| Compound | System | Functional | Remark | Result |
|---|---|---|---|---|
| O-terminated TiN(111) with 1 ML O on the sites of the next N layer and H on 1/3 of the O atoms | reaction O-H* + Mo(C6H6)2 → O-Mo(C6H6)(C6H6·H)*, in-plane cell area 0.93 nm², pressure of the gas 10 Pa | transition-state theory on rev-vdW-DF2//r2SCAN+rVV10 | this method missed its lab check on sticking probabilities; a lower path may exist; a structure isn't fully relaxed; the path was followed in a higher electronic state; the product can fall back, so it assumes a further step that takes 1 s; with estimated vibrations | log10 of the net rate per site in s⁻¹, ignoring competing reactions (150 °C) -16.7; log10 of the net rate per site in s⁻¹, ignoring competing reactions (250 °C) -15.9; log10 of the net rate per site in s⁻¹, ignoring competing reactions (350 °C) -15.3; log10 of the net rate per site in s⁻¹, ignoring competing reactions (450 °C) -14.8 |
| clean (110) surface of tungsten | reaction LaCp3 → C15H14La* + H* (by C-H scission; LaCp3 = tris(cyclopentadienyl)lanthanum) at a full inhibitor layer of (dimethylamino)trimethylsilane (bound by SiMe3(NMe2) → SiC5H14N* + ½ H2; 2.0 per nm²), less one molecule per cell,, in-plane cell area 1.48 nm², pressure of the gas 10 Pa | transition-state theory on rev-vdW-DF2//r2SCAN+rVV10 | not checked against measurements; a higher saddle may lie on the way; an unconfirmed saddle; with estimated vibrations | log10 of the net rate per site in s⁻¹, ignoring competing reactions (150 °C) 4.1; log10 of the net rate per site in s⁻¹, ignoring competing reactions (250 °C) 4.1; log10 of the net rate per site in s⁻¹, ignoring competing reactions (350 °C) 4.1 |
| clean (0001) surface of ruthenium | reaction C12H28NSi* → CH2* + C11H26NSi* at a full inhibitor layer of (dimethylamino)dimethyl(octyl)silane (bound by SiMe2(nOct)(NMe2) → SiC12H28N* + ½ H2; 1.9 per nm²), in-plane cell area 1.57 nm² | transition-state theory on optB88-vdW//r2SCAN+rVV10 | r2SCAN+rVV10 missed its lab check on layers' densities and losses; faster ways of decomposing weren't searched; some of the layer's molecules broke further as it was packed; the product can fall back, so it assumes a further step that takes 1 s; the products may lie far above their lowest places; the reference surface relaxed to a lower form; with estimated vibrations | log10 of the net rate per site in s⁻¹, ignoring competing reactions (150 °C) -0.7; log10 of the net rate per site in s⁻¹, ignoring competing reactions (250 °C) -0.7; log10 of the net rate per site in s⁻¹, ignoring competing reactions (350 °C) -0.6; log10 of the net rate per site in s⁻¹, ignoring competing reactions (450 °C) -0.6 |
| hydroxylated monoclinic HfO2(-111), with 2.3 terminal OH and 2.3 bridging OH per nm² | reaction O-[C3H9Si]* + Ru(EtCp)2 → O-Ru(EtCp)* + [C3H9Si]EtCp (Ru(EtCp)2 = bis(ethylcyclopentadienyl)ruthenium) at a full inhibitor layer of (dimethylamino)trimethylsilane (bound by SiMe3(NMe2) + H* → SiC3H9* + C2H7N; 3.1 per nm²), 1.31 nm² cell, gas at 10 Pa | transition-state theory on ωB97M-V//r2SCAN+rVV10 | not checked against measurements; crowded by its periodic images; from a constrained structure, not a true saddle; the final products' energy is unknown; with estimated vibrations | log10 of the net rate per site in s⁻¹, ignoring competing reactions (150 °C) -65.4; log10 of the net rate per site in s⁻¹, ignoring competing reactions (250 °C) -53.2; log10 of the net rate per site in s⁻¹, ignoring competing reactions (350 °C) -44.8 |
| Mo(110), with half a layer of O in threefold hollows (2×1) | reaction Ru(tmm)(CO)3 → RuC6H6O2* + CO* (Ru(tmm)(CO)3 = tricarbonyl(trimethylenemethane)ruthenium) at a full inhibitor layer of butanethiol (bound by BuSH → C4H9S* + ½ H2; 5.0 per nm²), 1.82 nm² cell, gas at 10 Pa | transition-state theory on rev-vdW-DF2//r2SCAN+rVV10 | not checked against measurements; a structure isn't fully relaxed; from a constrained structure, not a true saddle; the final products' energy is unknown; with estimated vibrations | log10 of the net rate per site in s⁻¹, ignoring competing reactions (150 °C) -44.3; log10 of the net rate per site in s⁻¹, ignoring competing reactions (250 °C) -36.1; log10 of the net rate per site in s⁻¹, ignoring competing reactions (350 °C) -30.4 |
| Cu2O(100) with 5.6 bridging OH per nm² (a model of copper's native oxide), carrying the product of Ru(C6H6)(chd) → C12H13Ru* + H* (by C-H scission, and then H2O leaves to the gas, taking the surface's OH with it) | reaction Ru(chd)(C6H5)* + H2 → RuH(C6H5)(chd·H)*, in-plane cell area 1.43 nm², pressure of the gas 10 Pa | transition-state theory on r2SCAN+rVV10 | not checked against measurements; a barrierless path may exist; a lower path may exist; the precursor's own reaction is doubtful; the product can fall back, so it assumes a further step that takes 1 s; with estimated vibrations | log10 of the net rate per site in s⁻¹, ignoring competing reactions (150 °C) -15.5; log10 of the net rate per site in s⁻¹, ignoring competing reactions (250 °C) -11.8; log10 of the net rate per site in s⁻¹, ignoring competing reactions (350 °C) -9.3; log10 of the net rate per site in s⁻¹, ignoring competing reactions (450 °C) -8.2 |
| O-Mo(PhEt)(PhEt·H)*-modified a-SiO<sub>2</sub> (4.1 OH per square nanometre), the chemisorbed product of O-H* + Mo(PhEt)2 → O-Mo(PhEt)(PhEt·H)* | reaction Mo(PhEt)(PhEt·H)* + H2 → MoH(PhEt)(PhEt·H)* + H* (with that H on an atom that held the fragment, and then MoC16H22 leaves to the gas), in-plane cell area 1.45 nm², pressure of the gas 10 Pa | transition-state theory on rev-vdW-DF2//r2SCAN+rVV10 | not checked against measurements; a lower path may exist; an approximate top, which may be no true saddle; an upper limit; one patch of a glass that a learned potential made; the precursor's own reaction is doubtful; the saddle covers only part of the step; the slab has a lower form | log10 of the net rate per site in s⁻¹, ignoring competing reactions (150 °C) -8.1; log10 of the net rate per site in s⁻¹, ignoring competing reactions (250 °C) -5.9; log10 of the net rate per site in s⁻¹, ignoring competing reactions (350 °C) -4.4; log10 of the net rate per site in s⁻¹, ignoring competing reactions (450 °C) -3.3 |
| AlN(0001), with NH2 on three in four of the top Al atoms and NH3 on the rest, carrying the product of N-H* + MoO2(acac)2 → N-MoO(OH)(acac)2* | reaction MoO(OH)(acac)2* + H2 → MoHO(OH)(acac)* + Hacac, 1.00 nm² cell, gas at 10 Pa | transition-state theory on HSE06-D3(BJ)//r2SCAN+rVV10 | not checked against measurements; an unconfirmed saddle; the adsorbed and transition states count from slightly different forms of the surface; the polar slab has an unscreened field; the precursor's own reaction is doubtful; the saddle covers only part of the step; with estimated vibrations | log10 of the net rate per site in s⁻¹, ignoring competing reactions (150 °C) -6.8; log10 of the net rate per site in s⁻¹, ignoring competing reactions (250 °C) -4.8; log10 of the net rate per site in s⁻¹, ignoring competing reactions (350 °C) -3.4; log10 of the net rate per site in s⁻¹, ignoring competing reactions (450 °C) -2.3 |
| clean (0001) surface of cobalt | reaction HfCp2Cl2 → Hf(C5H5)2Cl* + Cl* (HfCp2Cl2 = dichlorobis(cyclopentadienyl)hafnium), in-plane cell area 0.84 nm², pressure of the gas 10 Pa | transition-state theory on optB88-vdW//r2SCAN+rVV10 | r2SCAN+rVV10 missed its lab check on sticking probabilities; a higher saddle may lie on the way; crowded by its periodic images; the adsorbed molecule has a nearly broken bond; the product can fall back, so it assumes a further step that takes 1 s | log10 of the net rate per site in s⁻¹, ignoring competing reactions (150 °C) 2.5; log10 of the net rate per site in s⁻¹, ignoring competing reactions (250 °C) 2.0; log10 of the net rate per site in s⁻¹, ignoring competing reactions (350 °C) 0.6; log10 of the net rate per site in s⁻¹, ignoring competing reactions (450 °C) -1.3 |
| amorphous Al<sub>2</sub>O<sub>3</sub> surface bearing 7.2 OH groups per nm² | reaction [C6H5N]H* + ZnEt2 → [C6H5N]ZnEt* + C2H6 (ZnEt2 = diethylzinc) at a full inhibitor layer of aniline (bound by aniline + OH* → C6H6N* + H2O; 4.5 per nm²), less one molecule per cell,, in-plane cell area 1.11 nm², pressure of the gas 10 Pa | transition-state theory on rev-vdW-DF2//r2SCAN+rVV10 | not checked against measurements; an unconfirmed saddle; crowded by its periodic images; one patch of a glass that a learned potential made; the separated products may be too high; the slab has a lower form; with estimated vibrations | log10 of the net rate per site in s⁻¹, ignoring competing reactions (150 °C) -14.3; log10 of the net rate per site in s⁻¹, ignoring competing reactions (250 °C) -12.0; log10 of the net rate per site in s⁻¹, ignoring competing reactions (350 °C) -10.4 |
| 4H-SiC(0001) surface with each outermost Si atom capped by a single H | reaction Si-H* + MoF6 → Si-MoF5* + HF, in-plane cell area 0.98 nm², pressure of the gas 10 Pa | transition-state theory on rev-vdW-DF2//r2SCAN+rVV10 | this method missed its lab check on sticking probabilities; an electron probably moves on adsorption; its electronic state is in doubt; on the hexagonally stacked one of this polytype's two terraces; with estimated vibrations | log10 of the net rate per site in s⁻¹, ignoring competing reactions (150 °C) -27.8; log10 of the net rate per site in s⁻¹, ignoring competing reactions (250 °C) -22.5; log10 of the net rate per site in s⁻¹, ignoring competing reactions (350 °C) -18.9; log10 of the net rate per site in s⁻¹, ignoring competing reactions (450 °C) -16.2 |
| dimerized Si(100)-(2×1) slab bearing one NH<sub>2</sub> per dimer along one side of the row and one H per dimer along the other | reaction Si-H* + MoCl5 → Si-Cl* + MoHCl4 at a full inhibitor layer of butanethiol (bound by BuSH + NH2* → C4H9S* + NH3; 3.4 per nm²), in-plane cell area 1.18 nm², pressure of the gas 10 Pa | transition-state theory on rev-vdW-DF2//r2SCAN+rVV10 | not checked against measurements; from a constrained structure, not a true saddle; the true top may be higher; with estimated vibrations | log10 of the net rate per site in s⁻¹, ignoring competing reactions (250 °C) -2.2; log10 of the net rate per site in s⁻¹, ignoring competing reactions (400 °C) -2.2; log10 of the net rate per site in s⁻¹, ignoring competing reactions (550 °C) -2.1 |
| bare Cu(111) | reaction [C11H19O2]* + Ru(tmm)(CO)3 → [C11H19O2]Ru(tmm)(CO)2* + CO (Ru(tmm)(CO)3 = tricarbonyl(trimethylenemethane)ruthenium) at a full inhibitor layer of 2,2,6,6-tetramethyl-3,5-heptanedione (enol) (bound by Hthd → C11H19O2* + ½ H2; 1.3 per nm²), 1.48 nm² cell, gas at 10 Pa | transition-state theory on rev-vdW-DF2//r2SCAN+rVV10 | not checked against measurements; from a constrained structure, not a true saddle; with estimated vibrations | log10 of the net rate per site in s⁻¹, ignoring competing reactions (150 °C) -21.3; log10 of the net rate per site in s⁻¹, ignoring competing reactions (250 °C) -17.4; log10 of the net rate per site in s⁻¹, ignoring competing reactions (350 °C) -14.8 |
| (0001)-oriented β-Si<sub>3</sub>N<sub>4</sub> surface exposing 6.0 Si-H sites/nm² and 6.0 NH sites/nm² | reaction N-H* + Hf(NMe2)4 → N-Hf(NMe2)3* + HNMe2 (Hf(NMe2)4 = tetrakis(dimethylamido)hafnium), in-plane cell area 1.50 nm², pressure of the gas 10 Pa | transition-state theory on rev-vdW-DF2//r2SCAN+rVV10 | this method missed its lab check on sticking probabilities | log10 of the net rate per site in s⁻¹, ignoring competing reactions (150 °C) -13.0; log10 of the net rate per site in s⁻¹, ignoring competing reactions (250 °C) -11.9; log10 of the net rate per site in s⁻¹, ignoring competing reactions (350 °C) -11.1; log10 of the net rate per site in s⁻¹, ignoring competing reactions (450 °C) -10.5 |
| amorphous MoO3 with 4.1 OH per nm² (a model of molybdenum's native oxide) | reaction Ru(EtCp)2 → C14H17Ru* + H* (by C-H scission, and then H2O leaves to the gas; Ru(EtCp)2 = bis(ethylcyclopentadienyl)ruthenium) at a full inhibitor layer of (dimethylamino)trimethylsilane (bound by SiMe3(NMe2) + H* → SiC3H9* + C2H7N; 2.7 per nm²), 1.46 nm² cell, gas at 10 Pa | transition-state theory on optB88-vdW//r2SCAN+rVV10 | not checked against measurements; from a constrained structure, not a true saddle; its electronic state is in doubt; one patch of a glass that a learned potential made; with estimated vibrations | log10 of the net rate per site in s⁻¹, ignoring competing reactions (150 °C) -12.3; log10 of the net rate per site in s⁻¹, ignoring competing reactions (250 °C) -10.1; log10 of the net rate per site in s⁻¹, ignoring competing reactions (350 °C) -8.6 |
| amorphous WO<sub>3</sub> surface bearing 4.1 OH groups per square nanometer, a model of the native oxide on W metal | reaction C4H10O3P* + H2O → BuPO3H2 + OH* at a full inhibitor layer of butylphosphonic acid (bound by BuPO3H2 + OH* → PC4H10O3* + H2O; 1.4 per nm²), in-plane cell area 1.46 nm², pressure of the gas 10 Pa | transition-state theory on rev-vdW-DF2//r2SCAN+rVV10 | r2SCAN+rVV10 missed its lab check on layers' densities and losses; an approximate top, which may be no true saddle; an unconfirmed saddle; one patch of a glass that a learned potential made; with estimated vibrations | log10 of the net rate per site in s⁻¹, ignoring competing reactions (150 °C) -14.0; log10 of the net rate per site in s⁻¹, ignoring competing reactions (250 °C) -10.7; log10 of the net rate per site in s⁻¹, ignoring competing reactions (350 °C) -8.4; log10 of the net rate per site in s⁻¹, ignoring competing reactions (450 °C) -6.8 |